InCu₃O₂ (Cmce) by N12 -> calculated band gap 0.0 eV